First-principles data

* a-InGaZnO4 (low density, 5.53 g/cc), O atom (bonded to 2 In and 1 Ga; to 2 In and 2 Ga without the defect; 3.17 Å from the defect) at interstitial H (charge -1; as H on metal; nearest metals Ga at 1.5 Å, Ga at 2.7 Å, Ga at 2.8 Å, Ga at 3.2 Å and Zn at 3.3 Å): r²SCAN (remark: such values missed their lab check; a learned potential made the glass; usually not the lowest form at this charge; includes a lasting rearrangement of the glass) quadrupole coupling C_Q of ¹⁷O 4.44 MHz, field-gradient asymmetry η 0.78
* amorphous InGaZnO_x (In/Ga/Zn molar ratio 1/1/2), O atom (bonded to 1 In, 1 Ga and 2 Zn; 2.67 Å from the defect) at interstitial H (charge -1; as H on metal; nearest metals Zn at 1.6 Å, Zn at 1.9 Å, Ga at 2.5 Å, Zn at 2.6 Å and Ga at 3.0 Å): r²SCAN (remark: such values missed their lab check; a learned potential made the glass; usually not the lowest form at this charge; the sign means little, as η is near 1) quadrupole coupling C_Q of ¹⁷O -3.28 MHz, field-gradient asymmetry η 0.93
* amorphous InGaZnO_x (In/Ga/Zn molar ratio 10/1/1), O atom (bonded to 3 In and 1 Zn at 2.13 to 2.27 Å), quenched sample no. 6, free of defects: LAK on r2SCAN geometries (remark: such values missed their lab check; a learned potential made the glass) quadrupole coupling C_Q of ¹⁷O 2.53 MHz
* amorphous InGaZnO_x (In/Ga/Zn molar ratio 1/4/1), O atom (bonded to 3 Ga; 3.67 Å from the defect) at interstitial H (charge +1; as a hydroxyl; nearest metals Ga at 2.3 Å, Ga at 2.4 Å, Ga at 2.7 Å, Ga at 3.0 Å and Ga at 3.0 Å): r²SCAN (remark: such values missed their lab check; a learned potential made the glass) quadrupole coupling C_Q of ¹⁷O 4.83 MHz, field-gradient asymmetry η 0.34
* amorphous In-Ga-Zn oxide (In:Ga:Zn = 2:1:3), O atom (bonded to 1 In and 2 Zn; 2.97 Å from the defect) at interstitial H (charge +1; as a hydroxyl; nearest metals Zn at 2.4 Å, In at 2.7 Å, In at 2.7 Å, Zn at 2.9 Å and Zn at 3.0 Å): LAK on r2SCAN geometries (remark: such values missed their lab check; a learned potential made the glass) quadrupole coupling C_Q of ¹⁷O 4.49 MHz
* amorphous InGaZnO_x (In/Ga/Zn molar ratio 2/1/1), O atom (bonded to 1 In, 1 Ga and 1 Zn at 1.92 to 2.14 Å), quenched sample no. 8, free of defects: r2SCAN with semicore states (remark: such values missed their lab check; a learned potential made the glass) quadrupole coupling C_Q of ¹⁷O 5.57 MHz
* amorphous In-Ga-Zn oxide (In:Ga:Zn = 1:3:2), O atom (bonded to 1 In, 2 Ga and 1 Zn; to 2 Ga and 1 Zn without the defect; 3.28 Å from the defect) at an O vacancy holding one H (charge -1; as H on metal; the missing O was bonded to 2 Ga and 1 Zn; nearest metals Ga at 1.5 Å, Ga at 1.7 Å, Zn at 2.3 Å, Ga at 3.2 Å and Ga at 3.3 Å): LAK on r2SCAN geometries (remark: such values missed their lab check; a learned potential made the glass; metals trap two of the electrons, and in HSE06 such forms are almost never as stable as charge +1) quadrupole coupling C_Q of ¹⁷O -3.18 MHz
* amorphous Ga-Zn-O with Ga:Zn = 1:1, O atom (bonded to 1 Ga and 2 Zn; 3.60 Å from the defect) at an O vacancy holding two H (charge +2; as one H on metal and a hydroxyl; the missing O was bonded to 2 Ga and 1 Zn; nearest metals Zn at 1.7 Å, Ga at 1.8 Å, Ga at 3.0 Å, Ga at 3.1 Å and Ga at 3.6 Å): LAK on r2SCAN geometries (remark: such values missed their lab check; a learned potential made the glass; includes a lasting rearrangement of the glass) quadrupole coupling C_Q of ¹⁷O 4.21 MHz
* amorphous In-Ga-O with In:Ga = 1:1, O atom (neighbours Ga at 1.88 Å (which has 4 O), In at 2.04 Å (4 O), In at 2.18 Å (5 O); 2.31 Å from the defect) at an O vacancy holding one H (charge +1; as H on metal; the missing O was bonded to 3 In and 1 Ga; nearest metals In at 2.0 Å, In at 2.1 Å, Ga at 2.4 Å, In at 2.6 Å and In at 3.8 Å): LAK on r2SCAN geometries (remark: such values missed their lab check; a learned potential made the glass) quadrupole coupling C_Q of ¹⁷O 5.94 MHz, field-gradient asymmetry η 0.06
* amorphous In-Ga-Zn oxide (In:Ga:Zn = 3:2:1), O atom (bonded to 3 In and 1 Zn; 3.24 Å from the defect) at an O vacancy holding one H (charge +1; as H on metal; the missing O was bonded to 1 In, 1 Ga and 1 Zn; nearest metals Ga at 1.8 Å, Zn at 1.9 Å, In at 2.3 Å, Ga at 3.2 Å and Ga at 3.5 Å): HSE06 on r2SCAN geometries (remark: such values missed their lab check; a learned potential made the glass) quadrupole coupling C_Q of ¹⁷O 3.22 MHz
* amorphous In-Ga-Zn oxide (In:Ga:Zn = 4:1:1), O atom (of a hydroxyl; neighbours Ga at 2.12 Å (which has 5 O), In at 2.19 Å (6 O), In at 2.29 Å (6 O); H at 0.986 Å; 0.99 Å from the defect) at interstitial H (charge +1; as a hydroxyl; nearest metals Ga at 2.7 Å, Ga at 2.7 Å, In at 2.8 Å, In at 2.8 Å and In at 3.0 Å): r²SCAN (remark: such values missed their lab check; a learned potential made the glass) quadrupole coupling C_Q of ¹⁷O -4.99 MHz, field-gradient asymmetry η 0.28
* amorphous In-Zn-O with In:Zn = 1:2, O atom (neighbours Zn at 1.94 Å (which has 4 O), Zn at 1.96 Å (3 O), In at 2.26 Å (5 O), In at 2.32 Å (6 O); 2.61 Å from the defect) at an O vacancy holding one H (charge +1; as H on metal; the missing O was bonded to 4 Zn; nearest metals Zn at 1.9 Å, Zn at 1.9 Å, Zn at 2.0 Å, Zn at 2.5 Å and Zn at 3.5 Å): HSE06 on r2SCAN geometries (remark: such values missed their lab check; a learned potential made the glass) quadrupole coupling C_Q of ¹⁷O -1.61 MHz, field-gradient asymmetry η 0.43